{"formula": "Mg8IrPt2", "sg": "C2/m", "xc": "r²SCAN", "V/N [Å3/atom]": 18.0}
{"formula": "ordered Hf₀.₅Zr₀.₅RhBi", "sg": "Pm, no. 6", "xc": "r²SCAN", "V/N [Å3/atom]": 21.8}
{"formula": "Co4 Cu1 Ga1 Se8", "sg": "F4̄3m, no. 216", "xc": "r²SCAN", "V/N [Å3/atom]": 18.3}
{"formula": "Ba2 F6 Mg1", "sg": "P2₁/c, no. 14", "xc": "r²SCAN", "V/N [Å3/atom]": 17.0}
{"formula": "Ca6N3HBr2", "sg": "P-3m1", "xc": "r²SCAN", "V/N [Å3/atom]": 18.9}
{"formula": "Pd2 Pt3 Rh2", "sg": "C2/m, no. 12", "xc": "r²SCAN", "V/N [Å3/atom]": 14.8}
{"formula": "Ta3Nb4Mo4", "sg": "C2/m", "xc": "r²SCAN", "V/N [Å3/atom]": 17.0}
{"formula": "Ba3 O7 Ru2", "sg": "Cmmm, no. 65", "xc": "r2SCAN+rVV10", "V/N [Å3/atom]": 14.3}